With HSE06 (partly with r2SCAN force constants) + T-matrix and Boltzmann transport, we obtain for Se on C's site in C (Fd-3m) (charge +2, no free-carrier scattering) (remark: the same calculation in r2SCAN missed its lab check on dopants that give free carriers; rough, as it's largely extrapolated to long waves; from a small supercell, whose images affect the defect strongly) a lattice thermal conductivity at 300 K (1e21 defects/cm³) of 183 W/(m K).
With r2SCAN + T-matrix and Boltzmann transport, we obtain for Sc on Ga's site in wurtzite GaN (P63mc) (neutral, 1e20 defects/cm³) (remark: this method missed its lab check) a lattice thermal conductivity at 300 K (perpendicular to c) of 176 W/(m K) and a lattice thermal conductivity at 300 K (along c) of 169 W/(m K).
With PBEsol (partly with r2SCAN force constants) + T-matrix and Boltzmann transport, we obtain for a Fe-on-Ga substitution in corundum-type gallium sesquioxide (zero charge, 5 unpaired e⁻, directional avg.) (remark: the same calculation in r2SCAN missed its lab check; leaves out scattering by the defect's spin or reorientation) a lattice thermal conductivity at 300 K (1e17 defects/cm³) of 15.3 W/(m K), a lattice thermal conductivity at 300 K (1e18 defects/cm³) of 15.3 W/(m K), a lattice thermal conductivity at 300 K (1e19 defects/cm³) of 15.2 W/(m K), a lattice thermal conductivity at 300 K (1e20 defects/cm³) of 15.2 W/(m K) and a lattice thermal conductivity at 300 K (1e21 defects/cm³) of 14.5 W/(m K).
With r2SCAN + T-matrix and Boltzmann transport, we obtain for Zn on Mg's site in MgO (Fm-3m) (neutral) (remark: this method missed its lab check) a lattice thermal conductivity at 300 K (1e17 defects/cm³) of 53.8 W/(m K), a lattice thermal conductivity at 300 K (1e18 defects/cm³) of 53.6 W/(m K), a lattice thermal conductivity at 300 K (1e19 defects/cm³) of 52.4 W/(m K), a lattice thermal conductivity at 300 K (1e20 defects/cm³) of 45.7 W/(m K) and a lattice thermal conductivity at 300 K (1e21 defects/cm³) of 28.5 W/(m K).
Calculations on a Ca-on-Si substitution in 3C-carborundum (No. 216) (q = +1, S = 3/2, without phonon–carrier scattering, n_def = 1×10²⁰ cm⁻³) with r2SCAN + T-matrix and Boltzmann transport (remark: this method missed its lab check on dopants that give free carriers; leaves out scattering by the defect's spin or reorientation; may not be converged in the phonon mesh) yield a lattice thermal conductivity at 300 K (with only the defect's mass change) of 425 W/(m K).
With r2SCAN + T-matrix and Boltzmann transport, we obtain for Cd on Al's site in wurtzite AlN (P63mc) (charge -1, no free-carrier scattering, 1e20 defects/cm³) (remark: this method missed its lab check on dopants that give free carriers; the defect's scattering is probably a little low) a lattice thermal conductivity at 300 K (perpendicular to c) of 132 W/(m K) and a lattice thermal conductivity at 300 K (along c) of 132 W/(m K).
Calculations on Mg on In's site in zinc-blende InP (F-43m) (charge -1, no free-carrier scattering, 1e20 defects/cm³) with PBEsol (partly with r2SCAN force constants) + T-matrix and Boltzmann transport (remark: the same calculation in r2SCAN missed its lab check on dopants that give free carriers; the defect's scattering is probably a little low; the change in the bonds probably reaches beyond the atoms calculated) yield a lattice thermal conductivity at 300 K (free paths limited by boundaries to 20 nm) of 3.67 W/(m K), a lattice thermal conductivity at 300 K (free paths limited by boundaries to 100 nm) of 8.04 W/(m K) and a lattice thermal conductivity at 300 K (free paths limited by boundaries to 1000 nm) of 16.5 W/(m K).
Calculations on a B-on-As substitution in zinc-blende aluminium arsenide (q = -2, defect density 1×10²⁰ cm⁻³, without phonon-carrier scattering) with PBEsol (partly with r2SCAN force constants) + T-matrix and Boltzmann transport (remark: the same calculation in r2SCAN missed its lab check on dopants that give free carriers; the defect's scattering is probably a little low) yield a lattice thermal conductivity at 300 K (free paths limited by boundaries to 20 nm) of 6.27 W/(m K), a lattice thermal conductivity at 300 K (free paths limited by boundaries to 100 nm) of 13.4 W/(m K) and a lattice thermal conductivity at 300 K (free paths limited by boundaries to 1000 nm) of 26.7 W/(m K).